Relaxed structures from a DFT study of interstitial H near the interface of amorphous Al2O3 on bixbyite In2O3(001)

They can include metastable forms and reference structures, such as a clean host or a free molecule. Learned potentials proposed many of the starting structures, and made any amorphous part.

A periodic cell (Al44HIn48O138, charge -1), relaxed in r2SCAN:
231
Lattice="10.1571 0 0 0 10.1571 0 0 0 26.5713" pbc="T T T"
O 6.524 4.062 0.081
O 1.92 4.491 0.133
O 3.996 9.467 0.139
In 0.067 4.909 1.031
In 2.498 7.518 0.953
In 7.875 2.702 1.13
In 0.206 9.81 1.097
In 2.704 2.816 1.212
In 5.334 5.425 1.247
In 7.607 7.738 1.159
In 5.329 0.636 1.256
O 9.305 1.235 2.074
O 6.276 9.102 2.083
O 4.205 3.998 2.21
O 1.115 6.368 2.15
O 3.964 6.754 2.292
O 1.764 9.085 2.328
O 3.663 1.287 2.461
O 8.739 4.139 2.456
O 6.774 6.333 2.507
O 9.073 8.648 2.46
O 6.523 1.766 2.622
O 1.361 3.627 2.626
In 7.825 0.118 3.342
In 2.645 5.209 3.359
In 9.979 2.672 3.686
In 0.46 7.74 3.677
In 5.495 7.755 3.666
In 4.917 2.671 3.776
In 2.663 0.13 3.959
In 7.784 5.22 4.06
O 3.983 8.714 4.744
O 1.361 1.695 4.801
O 6.442 3.678 4.828
O 9.087 6.802 4.805
O 6.773 9.184 4.832
O 8.744 1.269 4.865
O 3.656 4.122 4.906
O 1.716 6.349 4.881
O 4.09 1.323 5.237
O 9.212 4.026 5.244
O 6.307 6.438 5.223
O 1.238 9.109 5.172
In 0.154 0.491 6.221
In 2.683 2.691 6.233
In 7.775 2.698 6.238
In 0.145 5.576 6.241
In 2.664 7.78 6.224
In 7.743 7.777 6.215
In 5.221 9.97 6.207
In 5.22 4.906 6.251
O 6.324 1.368 7.183
O 1.267 4.044 7.215
O 4.096 6.445 7.205
O 9.182 9.119 7.177
O 3.637 9.216 7.542
O 1.71 1.278 7.579
O 9.112 1.732 7.645
O 6.799 4.132 7.567
O 8.728 6.363 7.561
O 6.408 8.756 7.622
O 4.019 3.663 7.675
O 1.337 6.82 7.656
In 7.75 0.172 8.402
In 2.684 5.247 8.444
In 0.493 2.709 8.767
In 5.571 2.714 8.781
In 4.862 7.803 8.753
In 9.951 7.795 8.764
In 2.68 0.178 9.108
In 7.768 5.258 9.099
O 6.418 6.842 9.848
O 4.014 1.754 9.95
O 9.121 3.683 9.884
O 1.327 8.773 9.901
O 8.719 9.231 9.948
O 6.798 1.294 9.952
O 1.715 4.143 10.007
O 3.636 6.39 9.984
O 6.367 4.078 10.326
O 9.195 6.455 10.349
O 4.091 9.166 10.325
O 1.252 1.383 10.366
In 5.201 0.548 11.318
In 7.796 2.73 11.279
In 0.149 4.906 11.309
In 5.255 5.631 11.286
In 2.68 7.837 11.299
In 7.727 7.81 11.28
In 0.115 10.016 11.299
In 2.675 2.703 11.354
O 4.138 4.064 12.199
O 6.279 9.153 12.246
O 9.195 1.397 12.397
O 1.238 6.451 12.365
O 6.433 1.835 12.638
O 6.806 6.391 12.629
O 8.773 4.141 12.667
O 4.027 6.912 12.707
O 9.089 8.79 12.662
O 1.674 9.213 12.675
O 1.388 3.678 12.804
O 3.622 1.343 12.875
In 7.682 0.161 13.419
In 2.748 5.306 13.403
In 4.938 2.793 13.826
In 0.398 7.769 13.801
In 9.999 2.762 13.931
In 5.511 7.794 13.926
In 7.896 5.349 14.162
In 2.547 0.103 14.27
O 3.957 4.398 14.859
O 8.939 7.009 14.92
O 6.969 9.015 14.889
O 4.143 9.104 15.031
O 1.075 1.452 15.124
O 6.736 3.62 15.061
O 8.686 1.154 15.215
O 5.792 1.321 15.201
O 6.149 6.231 15.287
O 2.115 6.316 15.267
O 9.364 4.186 15.39
O 1.108 8.937 15.462
Al 7.264 2.052 15.773
Al 7.975 8.104 15.936
Al 4.76 0.232 16.074
Al 10.128 0.208 16.105
Al 5.962 4.764 16.192
Al 3.093 5.011 16.306
O 3.35 1.246 16.36
O 1.652 3.934 16.459
Al 1.705 7.39 16.655
Al 1.896 2.138 16.768
Al 0.093 4.821 16.754
O 9.115 9.084 16.925
O 4.633 4.119 17.174
O 0.181 6.544 17.263
O 7.431 4.907 17.358
O 7.03 7.668 17.36
O 7.333 2.115 17.545
O 5.634 10.007 17.525
O 0.592 1.122 17.557
O 3.032 6.275 17.61
O 1.427 8.581 18.014
Al 9.829 8.127 18.333
Al 8.001 3.541 18.389
O 9.776 3.998 18.372
Al 7.433 6.329 18.372
O 2.398 2.82 18.538
Al 5.852 8.458 18.468
Al 4.124 3.226 18.584
Al 6.536 0.888 18.693
O 4.177 8.237 18.96
O 5.92 6.504 19.23
Al 0.716 0.71 19.282
Al 3.798 6.423 19.297
Al 2.566 8.759 19.317
O 5.003 1.838 19.373
O 8.747 6.965 19.42
Al 1.066 3.596 19.466
O 6.809 9.443 19.571
O 9.716 9.514 19.632
O 6.9 3.934 19.695
O 4.185 4.582 19.705
O 2.416 0.287 19.777
O 7.701 1.465 20.03
O 0.253 2.178 20.204
O 2.193 7.264 20.154
O 1.792 4.725 20.617
Al 5.885 5.282 20.592
Al 3.934 1.002 20.742
Al 8.198 9.863 20.654
Al 6.477 2.576 20.895
O 4.37 6.342 21.201
Al 8.489 6.823 21.228
O 3.083 2.417 21.488
Al 3.604 4.206 21.465
Al 1.56 6.303 21.481
Al 9.267 2.276 21.613
O 5.547 1.21 21.711
O 7.242 5.715 21.68
O 3.734 9.473 21.741
O 5.419 3.929 21.769
O 7.831 8.401 21.785
O 9.99 6.175 21.947
O 9.105 0.543 22.035
O 7.756 2.992 22.077
Al 3.997 7.723 22.208
O 0.177 3.38 22.564
O 1.443 0.904 22.842
Al 1.857 2.764 22.842
O 2.369 7.308 22.79
O 2.745 4.434 23.019
Al 6.894 4.246 23.064
Al 2.9 10.136 23.138
Al 6.903 8.316 23.343
Al 10.133 0.031 23.373
Al 9.928 4.975 23.352
Al 5.708 1.202 23.455
O 5.188 7.777 23.521
O 0.088 8.522 23.904
O 4.061 0.944 24.046
O 6.86 10.036 23.989
O 6.138 2.747 24.136
O 8.398 4.71 24.11
O 6.084 5.402 24.14
O 7.912 7.384 24.409
O 0.923 5.783 24.461
Al 1.745 7.67 24.522
O 1.707 2.897 24.635
O 2.454 9.373 24.61
O 9.484 1.002 24.762
Al 4.809 6.344 24.912
Al 2.35 4.644 24.954
Al 7.456 5.796 25.252
Al 7.909 0.35 25.376
O 4.128 4.623 25.418
O 3.197 6.963 25.447
Al 9.402 7.778 25.373
Al 0.444 2.158 25.604
Al 5.295 3.291 25.579
Al 3.173 0.58 25.653
H 4.428 8.806 26.147
O 0.849 7.999 26.247
O 6.002 6.764 26.271
O 8.593 9.146 26.297
O 4.214 2.006 26.381
O 6.926 1.216 26.481
O 9.56 3.185 26.505
O 8.774 6.331 26.494
O 1.596 1.099 26.554

A periodic cell (Al44HIn48O138, charge +1), relaxed in r2SCAN:
231
Lattice="10.1571 0 0 0 10.1571 0 0 0 26.5713" pbc="T T T"
O 6.38 3.915 0.239
O 1.9 4.438 0.272
O 3.854 9.394 0.38
In 2.641 7.726 1.013
In 7.855 2.654 1.148
In 0.048 4.928 1.097
In 0.215 9.836 1.094
In 7.647 7.75 1.193
In 5.256 0.509 1.298
In 2.664 2.738 1.285
In 5.409 5.352 1.421
O 9.293 1.236 2.106
O 1.174 6.411 2.141
O 6.312 9.055 2.141
O 4.152 3.979 2.272
O 4.011 6.741 2.372
O 1.705 9.143 2.438
O 8.71 4.126 2.487
O 9.085 8.659 2.494
O 3.636 1.292 2.581
O 6.48 1.69 2.642
O 6.836 6.343 2.569
O 1.331 3.62 2.699
In 7.817 0.105 3.362
In 2.633 5.21 3.357
In 9.957 2.656 3.719
In 0.475 7.741 3.685
In 5.51 7.745 3.71
In 4.899 2.636 3.805
In 2.643 0.129 4.037
In 7.797 5.205 4.111
O 6.434 3.658 4.831
O 9.098 6.797 4.823
O 3.989 8.704 4.776
O 8.73 1.255 4.888
O 1.335 1.686 4.851
O 3.644 4.114 4.934
O 1.716 6.341 4.894
O 6.776 9.171 4.869
O 1.236 9.09 5.235
O 4.08 1.311 5.308
O 9.202 4.013 5.281
O 6.31 6.418 5.257
In 2.663 7.76 6.246
In 7.745 7.764 6.24
In 5.216 9.949 6.24
In 0.144 0.48 6.255
In 2.671 2.688 6.259
In 7.763 2.68 6.259
In 5.207 4.882 6.266
In 0.149 5.572 6.255
O 6.326 1.35 7.194
O 1.258 4.034 7.221
O 4.09 6.427 7.21
O 9.171 9.104 7.19
O 1.706 1.265 7.598
O 6.79 4.115 7.566
O 8.723 6.346 7.565
O 6.4 8.738 7.639
O 3.63 9.193 7.558
O 9.107 1.714 7.657
O 4.015 3.65 7.691
O 1.328 6.803 7.665
In 7.743 0.155 8.423
In 2.677 5.231 8.456
In 0.49 2.691 8.784
In 5.562 2.695 8.796
In 4.854 7.783 8.772
In 9.943 7.776 8.781
In 2.672 0.157 9.124
In 7.76 5.239 9.108
O 6.412 6.82 9.842
O 4.006 1.724 9.936
O 9.107 3.661 9.869
O 1.323 8.752 9.895
O 8.717 9.207 9.946
O 6.784 1.275 9.952
O 1.706 4.118 9.993
O 3.627 6.376 9.975
O 6.36 4.059 10.311
O 9.186 6.431 10.34
O 4.083 9.145 10.327
O 1.246 1.358 10.367
In 5.186 0.528 11.337
In 7.779 2.71 11.284
In 0.134 4.878 11.307
In 5.246 5.605 11.289
In 2.675 7.816 11.308
In 7.721 7.791 11.289
In 0.114 9.994 11.313
In 2.674 2.675 11.355
O 4.135 4.03 12.165
O 6.276 9.13 12.236
O 1.229 6.429 12.339
O 9.173 1.371 12.373
O 6.418 1.814 12.639
O 8.747 4.12 12.636
O 6.796 6.367 12.608
O 9.09 8.77 12.65
O 4.025 6.877 12.687
O 1.678 9.189 12.668
O 3.623 1.301 12.847
O 1.354 3.65 12.755
In 7.668 0.136 13.426
In 2.732 5.269 13.372
In 0.401 7.743 13.799
In 4.922 2.742 13.855
In 9.984 2.731 13.909
In 5.508 7.755 13.932
In 7.869 5.318 14.143
In 2.57 0.062 14.278
O 3.829 4.262 14.805
O 8.917 6.992 14.866
O 6.972 8.979 14.885
O 4.155 9.044 15.016
O 1.077 1.419 15.066
O 6.718 3.582 15.073
O 8.688 1.141 15.193
O 5.803 1.251 15.207
O 2.148 6.297 15.232
O 9.338 4.171 15.326
O 6.105 6.166 15.256
O 1.12 8.906 15.454
Al 7.257 2.014 15.774
Al 8.005 8.092 15.932
Al 4.782 0.146 16.092
Al 10.141 0.198 16.075
Al 6.023 4.749 16.238
O 3.356 1.185 16.286
Al 3.067 4.949 16.269
O 1.608 3.892 16.405
Al 1.689 7.327 16.635
Al 1.917 2.111 16.7
Al 0.062 4.798 16.692
O 9.146 9.084 16.905
O 4.632 4.099 17.105
O 0.128 6.527 17.17
O 7.083 7.627 17.348
O 7.46 4.884 17.374
O 0.631 1.107 17.509
O 7.315 2.069 17.546
O 2.879 6.151 17.628
O 5.583 9.903 17.586
O 1.488 8.475 18.037
O 9.765 3.969 18.296
Al 9.879 8.156 18.321
Al 8.009 3.489 18.388
Al 7.61 6.331 18.366
O 2.439 2.798 18.463
Al 4.169 3.18 18.521
Al 5.887 8.315 18.569
Al 6.528 0.827 18.697
O 4.185 8.024 19.028
Al 0.787 0.769 19.245
Al 1.095 3.643 19.324
Al 2.633 8.761 19.317
O 5.033 1.823 19.367
Al 3.354 6.185 19.385
O 6.232 6.603 19.378
O 8.933 6.958 19.409
O 4.288 4.528 19.632
O 6.869 9.431 19.583
O 9.795 9.574 19.564
O 2.482 0.314 19.703
O 6.954 3.92 19.714
O 7.756 1.481 20.036
O 0.32 2.248 20.169
O 1.862 4.992 20.186
O 2.27 7.436 20.445
Al 5.954 5.312 20.545
Al 8.317 9.875 20.592
Al 3.922 1.051 20.75
Al 6.499 2.576 20.895
O 4.283 6.187 21.186
Al 8.597 6.783 21.193
Al 3.716 4.259 21.413
Al 9.237 2.303 21.538
O 3.093 2.505 21.494
O 5.53 1.256 21.722
O 7.306 5.717 21.706
Al 1.67 6.15 21.682
O 8.083 8.418 21.715
O 3.681 9.588 21.74
O 5.462 3.957 21.776
Al 3.835 7.781 21.869
O 9.203 0.576 21.994
O 10.053 6.12 21.995
O 7.734 2.969 22.129
O 0.109 3.408 22.528
O 2.481 4.664 22.663
Al 1.806 2.867 22.794
O 2.458 7.324 22.9
O 5.432 7.874 22.878
O 1.512 0.989 22.965
Al 6.859 4.284 23.058
H 5.635 6.907 23.078
Al 2.96 0.025 23.221
Al 7.099 8.507 23.175
Al 0.017 0.106 23.383
Al 9.878 4.969 23.399
Al 5.736 1.273 23.458
O 6.947 10.136 23.922
O 5.962 5.633 24.02
O 0.127 8.596 23.951
O 8.3 4.799 24.142
O 4.15 0.917 24.157
O 6.118 2.827 24.178
O 7.891 7.546 24.404
O 0.83 5.827 24.546
Al 1.771 7.683 24.547
O 1.647 3.114 24.589
O 2.549 9.314 24.652
O 9.49 1.069 24.769
Al 2.254 4.784 25.159
Al 4.704 6.035 25.178
Al 7.414 5.991 25.173
Al 7.923 0.399 25.38
O 4.066 4.395 25.37
Al 9.441 7.853 25.396
O 3.098 6.703 25.486
Al 0.462 2.24 25.585
Al 5.257 3.092 25.693
Al 3.224 0.41 25.787
O 5.977 6.604 26.33
O 0.886 8.065 26.314
O 8.613 9.208 26.336
O 1.568 1.136 26.541
O 6.862 1.202 26.472
O 4.169 1.898 26.504
O 9.543 3.216 26.537
O 8.743 6.411 26.478

A periodic cell (Al44HIn48O138, charge -1), relaxed in r2SCAN:
231
Lattice="10.1571 0 0 0 10.1571 0 0 0 26.5713" pbc="T T T"
O 1.304 1.318 0.177
O 6.433 4.009 0.164
O 1.982 4.528 0.304
O 3.603 9.5 0.612
In 2.576 7.76 1.036
In 0.078 4.972 1.076
In 7.579 7.772 1.119
In 0.193 9.921 1.099
In 5.296 0.541 1.235
In 2.664 2.68 1.181
In 7.859 2.744 1.161
In 5.301 5.423 1.247
O 6.284 9.083 2.147
O 9.242 1.287 2.178
O 4.153 4.005 2.209
O 1.142 6.444 2.165
O 3.963 6.761 2.363
O 8.73 4.176 2.51
O 6.756 6.343 2.516
O 9.025 8.678 2.467
O 1.601 9.171 2.512
O 3.649 1.336 2.577
O 6.461 1.73 2.651
O 1.343 3.613 2.676
In 7.787 0.135 3.341
In 2.615 5.206 3.296
In 9.952 2.685 3.7
In 0.418 7.776 3.677
In 5.479 7.753 3.657
In 4.876 2.675 3.75
In 2.63 0.157 3.996
In 7.749 5.234 4.061
O 6.406 3.679 4.835
O 9.063 6.814 4.822
O 3.973 8.719 4.766
O 8.706 1.264 4.916
O 1.314 1.703 4.857
O 3.623 4.137 4.916
O 1.693 6.343 4.883
O 6.754 9.189 4.869
O 6.281 6.441 5.245
O 4.065 1.335 5.305
O 9.168 4.036 5.281
O 1.221 9.106 5.267
In 0.122 0.496 6.239
In 2.657 2.703 6.229
In 7.743 2.693 6.235
In 5.186 4.894 6.235
In 0.13 5.584 6.222
In 2.642 7.767 6.212
In 7.715 7.781 6.217
In 5.195 9.963 6.208
O 6.304 1.359 7.197
O 1.238 4.047 7.216
O 4.07 6.435 7.205
O 9.146 9.118 7.194
O 1.69 1.284 7.602
O 6.766 4.125 7.567
O 8.702 6.361 7.562
O 6.379 8.751 7.639
O 3.613 9.197 7.555
O 9.083 1.729 7.67
O 3.994 3.663 7.686
O 1.31 6.811 7.662
In 7.723 0.165 8.408
In 2.655 5.241 8.435
In 0.475 2.702 8.768
In 5.544 2.703 8.777
In 4.833 7.791 8.752
In 9.922 7.785 8.76
In 2.655 0.163 9.107
In 7.743 5.247 9.092
O 6.39 6.828 9.841
O 3.992 1.732 9.934
O 9.093 3.67 9.872
O 1.302 8.758 9.893
O 8.696 9.217 9.947
O 6.766 1.28 9.953
O 1.692 4.128 9.992
O 3.607 6.381 9.97
O 6.346 4.065 10.31
O 9.169 6.439 10.338
O 4.066 9.152 10.326
O 1.229 1.364 10.369
In 5.172 0.534 11.329
In 2.658 2.681 11.346
In 7.763 2.712 11.277
In 0.117 4.882 11.3
In 5.227 5.61 11.279
In 2.659 7.821 11.3
In 7.705 7.796 11.28
In 0.097 9.995 11.307
O 4.119 4.035 12.164
O 6.262 9.135 12.238
O 1.213 6.431 12.339
O 9.156 1.372 12.375
O 6.404 1.818 12.638
O 8.732 4.12 12.637
O 6.782 6.37 12.607
O 9.076 8.769 12.649
O 4.01 6.877 12.685
O 1.665 9.191 12.663
O 3.607 1.305 12.844
O 1.337 3.652 12.752
In 7.654 0.133 13.432
In 2.714 5.271 13.374
In 0.388 7.743 13.803
In 4.905 2.741 13.856
In 9.972 2.73 13.915
In 5.5 7.747 13.932
In 7.856 5.316 14.146
In 2.554 0.064 14.281
O 3.796 4.244 14.802
O 8.905 6.986 14.871
O 6.968 8.962 14.888
O 4.148 9.037 15
O 1.054 1.419 15.07
O 6.703 3.578 15.076
O 8.671 1.131 15.193
O 5.792 1.238 15.192
O 2.135 6.302 15.232
O 9.329 4.172 15.327
O 6.088 6.149 15.253
O 1.099 8.913 15.438
Al 7.24 2.008 15.771
Al 7.997 8.081 15.952
Al 4.774 0.133 16.085
Al 10.132 0.183 16.087
O 3.337 1.166 16.248
Al 6.036 4.747 16.263
Al 3.053 4.936 16.274
O 1.592 3.88 16.395
Al 1.913 2.101 16.713
Al 0.048 4.783 16.711
Al 1.684 7.313 16.661
O 9.137 9.07 16.919
O 4.63 4.101 17.107
O 0.121 6.514 17.184
O 7.477 4.877 17.381
O 7.072 7.598 17.357
O 0.628 1.09 17.518
O 7.293 2.07 17.529
O 2.859 6.128 17.624
O 5.587 9.889 17.568
O 1.475 8.512 18.011
O 9.768 3.94 18.302
O 2.452 2.791 18.442
Al 8.009 3.46 18.407
Al 7.602 6.315 18.404
Al 9.878 8.137 18.355
Al 4.172 3.206 18.546
Al 5.863 8.295 18.576
Al 6.516 0.817 18.696
O 4.148 8.002 18.962
Al 0.769 0.715 19.258
O 5.01 1.812 19.331
Al 1.103 3.601 19.34
Al 3.354 6.219 19.394
O 6.215 6.601 19.39
O 8.919 6.95 19.439
Al 2.61 8.725 19.351
O 6.832 9.417 19.588
O 9.755 9.542 19.588
O 2.468 0.284 19.731
O 6.938 3.933 19.698
O 4.289 4.562 19.652
O 7.744 1.473 19.98
O 0.321 2.204 20.149
O 1.883 4.897 20.224
O 2.105 7.331 20.283
Al 5.949 5.338 20.601
Al 8.259 9.847 20.642
Al 3.961 1.016 20.752
Al 6.531 2.591 20.881
O 4.305 6.282 21.196
Al 8.598 6.787 21.253
Al 3.716 4.222 21.418
O 3.12 2.467 21.505
Al 9.309 2.29 21.557
Al 1.687 6.169 21.634
O 5.598 1.232 21.658
O 7.332 5.685 21.715
O 3.738 9.511 21.728
O 5.475 3.95 21.776
O 7.939 8.382 21.771
O 9.209 0.558 21.979
O 10.079 6.122 21.998
O 7.79 2.959 22.08
Al 4.014 7.74 22.194
O 0.185 3.406 22.485
O 2.522 4.669 22.669
O 2.425 7.342 22.845
Al 1.856 2.87 22.854
O 1.506 0.993 22.977
Al 6.971 4.244 23.085
Al 2.955 0.038 23.174
Al 6.984 8.334 23.323
Al 10.155 0.131 23.412
Al 5.834 1.221 23.399
Al 10.004 4.963 23.412
O 5.269 7.766 23.451
O 7.025 10.082 23.879
O 4.197 0.968 23.969
O 0.19 8.638 23.965
O 8.46 4.705 24.141
O 6.158 5.419 24.146
O 6.222 2.75 24.154
O 7.999 7.42 24.412
Al 1.816 7.707 24.546
O 1.617 3.194 24.624
O 0.889 5.892 24.557
O 2.741 9.273 24.612
O 9.469 1.122 24.755
Al 4.853 6.332 24.889
Al 2.355 4.888 25.195
Al 7.528 5.845 25.232
O 4.138 4.539 25.286
Al 7.922 0.393 25.38
O 3.165 6.759 25.432
Al 9.489 7.826 25.397
Al 3.882 0.105 25.606
Al 0.396 2.324 25.616
Al 5.289 3.214 25.588
H 5.455 9.743 25.755
O 6.038 6.724 26.281
O 0.917 8.083 26.295
O 8.633 9.187 26.303
O 4.259 1.912 26.392
O 9.485 3.365 26.509
O 8.802 6.386 26.53
O 7.03 1.251 26.56

A periodic cell (Al44HIn48O138, charge -1), relaxed in r2SCAN:
231
Lattice="10.1571 0 0 0 10.1571 0 0 0 26.5713" pbc="T T T"
O 6.4 3.926 0.225
O 1.911 4.515 0.277
O 3.837 9.475 0.379
In 2.637 7.757 0.943
In 0.179 9.817 1.037
In 7.848 2.655 1.115
In 0.03 4.97 1.05
In 7.563 7.748 1.109
In 2.665 2.783 1.229
In 5.263 0.564 1.251
In 5.33 5.402 1.279
O 9.291 1.224 2.099
O 1.151 6.424 2.145
O 6.28 9.083 2.14
O 4.149 4.027 2.254
O 3.975 6.781 2.346
O 1.679 9.163 2.421
O 8.714 4.125 2.479
O 6.777 6.334 2.536
O 9.036 8.644 2.459
O 3.632 1.335 2.556
O 6.477 1.716 2.645
O 1.346 3.617 2.695
In 7.802 0.101 3.32
In 2.617 5.237 3.311
In 0.448 7.761 3.642
In 9.948 2.663 3.675
In 5.492 7.748 3.663
In 4.887 2.67 3.763
In 2.634 0.146 3.986
In 7.772 5.219 4.056
O 1.322 1.697 4.843
O 6.418 3.672 4.831
O 9.085 6.806 4.811
O 3.982 8.72 4.764
O 8.717 1.259 4.873
O 3.63 4.138 4.923
O 1.706 6.354 4.886
O 6.768 9.182 4.863
O 6.297 6.433 5.247
O 1.225 9.103 5.219
O 4.073 1.329 5.288
O 9.185 4.026 5.265
In 0.132 0.492 6.226
In 2.663 2.702 6.228
In 7.755 2.689 6.229
In 5.198 4.893 6.242
In 0.139 5.582 6.222
In 2.651 7.773 6.216
In 7.733 7.773 6.214
In 5.208 9.96 6.208
O 6.318 1.357 7.189
O 1.248 4.047 7.213
O 4.081 6.438 7.205
O 9.163 9.116 7.184
O 1.699 1.279 7.592
O 9.097 1.727 7.649
O 6.783 4.122 7.564
O 8.716 6.359 7.561
O 6.393 8.749 7.633
O 3.623 9.202 7.55
O 4.006 3.66 7.685
O 1.321 6.815 7.655
In 7.736 0.164 8.409
In 2.668 5.243 8.441
In 0.486 2.701 8.77
In 5.559 2.705 8.783
In 4.848 7.793 8.758
In 9.936 7.787 8.767
In 2.668 0.167 9.113
In 7.757 5.248 9.098
O 6.407 6.832 9.845
O 4.005 1.735 9.936
O 9.106 3.668 9.873
O 1.319 8.76 9.894
O 8.712 9.218 9.944
O 6.781 1.285 9.951
O 1.703 4.129 9.989
O 3.621 6.386 9.972
O 6.36 4.069 10.312
O 9.184 6.439 10.338
O 4.082 9.156 10.324
O 1.244 1.368 10.366
In 5.185 0.538 11.341
In 7.778 2.716 11.289
In 0.132 4.886 11.31
In 5.244 5.615 11.291
In 2.675 7.827 11.311
In 7.72 7.801 11.292
In 0.114 10.001 11.317
In 2.675 2.687 11.356
O 4.134 4.042 12.171
O 6.279 9.143 12.246
O 1.227 6.438 12.35
O 9.171 1.378 12.381
O 6.416 1.824 12.645
O 8.745 4.127 12.645
O 6.8 6.374 12.615
O 4.029 6.885 12.691
O 9.093 8.774 12.652
O 1.685 9.201 12.665
O 3.626 1.31 12.848
O 1.349 3.659 12.752
In 7.669 0.141 13.45
In 2.73 5.279 13.389
In 0.403 7.753 13.819
In 4.924 2.742 13.879
In 9.988 2.74 13.931
In 5.514 7.753 13.954
In 7.873 5.324 14.163
In 2.571 0.074 14.297
O 3.805 4.239 14.81
O 8.918 6.998 14.883
O 6.988 8.965 14.899
O 4.17 9.052 15.018
O 1.073 1.435 15.074
O 6.727 3.583 15.096
O 8.689 1.142 15.206
O 5.817 1.243 15.215
O 2.18 6.32 15.243
O 9.351 4.188 15.341
O 6.1 6.145 15.261
O 1.116 8.934 15.435
Al 7.263 2.015 15.802
Al 8.014 8.091 15.975
Al 4.789 0.146 16.114
Al 10.154 0.194 16.1
O 3.353 1.183 16.251
Al 6.064 4.752 16.288
Al 3.082 4.941 16.291
O 1.613 3.896 16.403
Al 1.934 2.122 16.727
Al 0.068 4.793 16.734
Al 1.724 7.315 16.683
O 9.161 9.077 16.931
O 4.652 4.099 17.114
O 0.157 6.526 17.188
O 7.497 4.887 17.407
O 7.072 7.61 17.37
O 0.645 1.114 17.522
O 7.323 2.087 17.561
O 2.888 6.133 17.643
O 5.589 9.916 17.608
O 1.511 8.533 18.007
O 9.798 3.966 18.334
Al 7.608 6.333 18.425
Al 9.915 8.147 18.369
O 2.475 2.818 18.459
Al 8.032 3.479 18.452
Al 4.199 3.228 18.576
Al 5.881 8.317 18.622
Al 6.542 0.84 18.734
O 4.162 8.018 19.002
Al 0.79 0.743 19.262
O 5.042 1.845 19.383
Al 1.137 3.624 19.382
Al 3.381 6.247 19.42
O 6.226 6.62 19.416
O 8.944 6.954 19.436
Al 2.62 8.746 19.378
O 6.904 9.436 19.579
O 9.799 9.562 19.592
O 2.486 0.315 19.725
O 6.967 3.96 19.744
O 4.33 4.595 19.655
O 7.756 1.507 20.03
O 0.33 2.223 20.161
O 1.952 4.887 20.3
O 2.08 7.337 20.265
Al 5.958 5.36 20.629
Al 8.309 9.833 20.662
Al 3.93 1.04 20.806
Al 6.499 2.601 20.923
O 4.261 6.256 21.25
Al 8.643 6.805 21.261
Al 3.695 4.296 21.436
Al 9.271 2.305 21.543
O 3.102 2.519 21.518
O 5.54 1.266 21.727
Al 1.752 6.24 21.68
H 5.781 8.366 21.724
O 5.467 3.978 21.803
O 7.326 5.749 21.764
O 8.127 8.405 21.794
O 3.662 9.579 21.773
O 9.198 0.591 21.997
O 10.124 6.126 21.991
O 7.77 2.979 22.116
Al 4.222 7.804 22.238
O 0.166 3.415 22.485
Al 1.839 2.881 22.834
O 2.523 4.696 22.758
O 2.504 7.422 22.864
O 1.476 1.007 22.988
Al 6.936 4.237 23.109
Al 6.817 8.277 23.166
Al 2.895 10.15 23.225
Al 10.141 0.094 23.391
Al 9.984 4.975 23.381
Al 5.708 1.183 23.47
O 5.124 7.706 23.795
O 0.137 8.589 23.939
O 6.868 10.02 23.923
O 4.085 0.932 24.13
O 8.45 4.711 24.149
O 6.157 2.718 24.182
O 6.107 5.352 24.222
O 7.908 7.435 24.36
Al 1.778 7.712 24.52
O 1.622 3.174 24.616
O 0.856 5.911 24.553
O 2.477 9.366 24.699
O 9.452 1.05 24.78
Al 4.809 6.356 24.958
Al 2.312 4.889 25.165
Al 7.502 5.881 25.185
Al 7.87 0.322 25.333
Al 9.426 7.803 25.338
O 4.091 4.583 25.37
O 3.083 6.787 25.525
Al 0.434 2.249 25.565
Al 5.251 3.257 25.591
Al 3.214 0.475 25.763
O 6.038 6.703 26.341
O 0.834 8.098 26.342
O 8.574 9.142 26.288
O 4.188 1.996 26.446
O 6.917 1.127 26.521
O 1.56 1.181 26.536
O 8.779 6.36 26.494
O 9.551 3.217 26.557
